Simulation summary

Crystal & Case & Theory & Remark & Result \\
\hline
amorphous In-Ga-Zn oxide (In:Ga:Zn = 1:3:2) & O atom (neighbours Ga at 1.88 Å (which has 4 O), Ga at 1.93 Å (5 O), Zn at 1.93 Å (4 O)), defect-free, quenched sample 1 & r2SCAN meta-GGA & not checked against measurements; a learned potential made the glass & O 1s BE shift (initial state only) vs. mean O BE of the defect-free film 0.38 eV \\
amorphous In-Ga oxide (In:Ga = 2:1) & O atom (bonded to 3 In and 1 Ga; 3.55 Å from the defect) at interstitial H (charge +1; as a hydroxyl; nearest metals Ga at 2.4 Å, In at 2.7 Å, Ga at 2.8 Å, Ga at 3.0 Å and In at 3.2 Å) & r2SCAN meta-GGA & not checked against measurements; a learned potential made the glass; without the cell's charged background, about 0.2 eV higher per unit of positive charge; with the core hole its sign may differ & O 1s BE shift (initial state only) vs. mean O BE of the defect-free film 0.13 eV; change in the atom's initial-state O 1s binding energy on introducing the defect 0.06 eV \\
low-density amorphous InGaZnO$_{4}$ (5.53 g/cm³) & O atom (bonded to 1 In, 1 Ga and 2 Zn; to 1 In, 1 Ga and 1 Zn without the defect; 3.95 Å from the defect) at an O vacancy (charge +2; the missing O was bonded to 1 In and 3 Zn; nearest metals Zn at 2.1 Å, In at 2.2 Å, Zn at 2.7 Å, Zn at 2.8 Å and Ga at 3.3 Å) & r2SCAN meta-GGA & not checked against measurements; a learned potential made the glass; without the cell's charged background, about 0.2 eV higher per unit of positive charge; with the core hole its sign may differ & O 1s BE shift (initial state only) vs. mean O BE of the defect-free film 0.16 eV; change in the atom's initial-state O 1s binding energy on introducing the defect 0.20 eV \\
amorphous In-Ga-Zn oxide (In:Ga:Zn = 3:1:2) & O atom (bonded to 2 In and 2 Zn; 3.44 Å from the defect) at interstitial H (charge -1; as a hydroxyl; nearest metals Zn at 2.3 Å, Ga at 2.4 Å, Zn at 2.7 Å, In at 2.8 Å and Ga at 2.8 Å) & r2SCAN meta-GGA & not checked against measurements; a learned potential made the glass; it may ionize in a larger cell; metals trap two of the electrons, and in HSE06 such forms are almost never as stable as charge +1; includes a lasting rearrangement of the glass; without the cell's charged background, about 0.2 eV higher per unit of positive charge; with the core hole its sign may differ & O 1s BE shift (initial state only) vs. mean O BE of the defect-free film 0.06 eV; change in the atom's initial-state O 1s binding energy on introducing the defect 0.18 eV \\